Computed values

Sc2MoGa5 (I4mm, No. 107) by DFT-PBEsol => heat of formation -0.45 eV/atom
Li2GeMoN4 (I-4, No. 82) by PET-OMAD-S (machine-learned potential) => lowest optical phonon frequency at Γ (imaginary shown as negative) 240.2 1/cm
Mn2SiSe4 (Cmmm, No. 65) by DFT-PBEsol => bulk modulus B 54 GPa
B2NP (R3m, No. 160), +1.5% biaxial strain in the (0001) plane, other dimensions held by DFT-PBEsol => lowest optical phonon frequency at Γ (imaginary shown as negative) 190.2 1/cm
MgAg2SnSSe3 (Cm, No. 8) by HLE17 => theoretical lowest direct bandgap 0.904 eV
NiCuAl2 (P4/mmm, No. 123), on the lattice of NiPtAl2 by DFT-PBEsol => near-Fermi-level density of states (DOS, window half-width ≈ 0.2 eV) 0.250 states/eV per atom, ⟨vF⟩ 9.073 10⁵ m/s, maximum site-projected spin moment 0.000 μB
HgAl2PbCl4 (C2/m, No. 12) by DFT (r2SCAN) => heat of formation -0.89 eV/atom
MgY2Al (Immm) by DFT (LDA) => near-Fermi-level density of states (DOS, window half-width ≈ 0.4 eV) 0.621 states/eV per atom
ScAgSSe (Cm, No. 8) by WC => theoretical E_gap 0.65 eV
Ga4Te3Se3 (P1, No. 1) by PET-OMat-S (machine-learned potential) => transverse elastic wave velocity in the polycrystal 1.813 km s⁻¹, θD from elastic constants 191.8 K
Ag2Cu (P4/mmm, No. 123) by hybrid DFT (HSE06) => theoretical E_gap 0.00 eV
VIrPb (F-43m, No. 216) by MN12-SX => theoretical lowest direct bandgap 1.523 eV